First-principles data

Task: estimate the r2SCAN+rVV10 with HSE06 band edges result for Pnma SrCaSi(001) on Fm-3m ZrO2(111).
Answer: valence offset (film less substrate) 3.99 eV and conduction offset (film less substrate) -0.163 eV

Q: What does r2SCAN+rVV10 give for a P4mm PbTiO3(100)/F-43m NbFeSb(110) stack?
A: The work of separation is 1.80 J/m², the shortest distance across is 2.00 Å and the interface dipole is -0.475 eV.

Task: estimate the HSE06+SOC result for the AlN/GaN heterojunction grown on Al0.25Ga0.75N(0001).
Answer: electron barrier from the first layer into the second -1.37 eV, calculated first layer's gap 5.22 eV and calculated second layer's gap 3.26 eV
Experimentally, the interface of AlN with GaN has a conduction band offset of 1.75 eV (in size, approximate value).

Task: estimate the r2SCAN+rVV10 result for Fm-3m Cu(110) on Fm-3m SrO(100), fit 2 (remark: this method failed a lab check: work of separation).
Answer: work of separation 1.42 J/m²

Q: What does r2SCAN with HSE06 band edges give for CdZnTe2(001) contacted by VSi2 (remark: this method failed a lab check: a barrier's change between two contacts on one III–V crystal; this method failed a lab check: a barrier's change between two nitrides or other such compounds on Si or Ge)?
A: The electron barrier is 0.943 eV and the hole barrier is 0.534 eV.

Q: What does r2SCAN+rVV10 with HSE06 band edges give for a Pnma CaZrO3(010)/F-43m TiCoSb(100) heterostructure, coincidence cell 2?
A: The valence offset (film less substrate) is -2.97 eV and the conduction offset (film less substrate) is 1.26 eV.

Task: estimate the r2SCAN+rVV10 result for a P63/mmc Ti(0001)/P4/nmm BiOCl(001) stack, coincidence cell 2 (remark: this method failed a lab check: work of separation).
Answer: work of separation 1.84 J/m²

Task: estimate the r2SCAN+rVV10 result for a F-43m AlSb(110)/R-3m RbSmSe2(10-14) stack.
Answer: work of separation 0.522 J/m², shortest distance across 2.45 Å and interface dipole 1.30 eV

Q: What does r2SCAN+rVV10 give for a Fm-3m Ag(111)/P2/c ScTaO4(010) stack (remark: this method failed a lab check: work of separation)?
A: The work of separation is 0.707 J/m².

Q: What does r2SCAN+rVV10 give for a Pbam PbZrO3(011)/Pnma GeS(100) stack?
A: The work of separation is 0.455 J/m², the shortest distance across is 1.98 Å and the interface dipole is -0.545 eV.

Task: estimate the r2SCAN+rVV10 with HSE06 band edges result for a F-43m AlP(110)/P4mm BaTiO3(110) heterostructure, coincidence cell 4.
Answer: valence offset (film less substrate) 1.03 eV and conduction offset (film less substrate) 0.00765 eV

Q: What does r2SCAN+rVV10 with HSE06 band edges give for Pnma LaGaO3(001) on F-43m GaP(110)?
A: The valence offset (film less substrate) is -3.26 eV and the conduction offset (film less substrate) is 0.0345 eV.

Task: estimate the r2SCAN+rVV10 result for a P-3m1 PtTe2(0001)/Pmmn CuTe(001) stack.
Answer: work of separation 0.309 J/m², shortest distance across 3.57 Å and contact potential -0.159 eV

Task: estimate the r2SCAN+rVV10 with HSE06 band edges result for the Fm-3m La(111)/P63/mmc WSe2(0001) interface, coincidence cell 2 (remark: this method failed a lab check: a barrier's change between two metals on one substrate).
Answer: electron barrier 0.430 eV and hole barrier 0.985 eV

Q: What does r²SCAN give for BaPbF4 [P4/mmm]?
A: The shear modulus is 25 GPa and the Young's modulus is 66 GPa.

Task: estimate the r2SCAN+rVV10 result for a P-4m2 InGaAs2(100) [zincblende (110)]/Fm-3m PbTe(100) stack.
Answer: work of separation 0.419 J/m², shortest distance across 2.93 Å and interface dipole 0.285 eV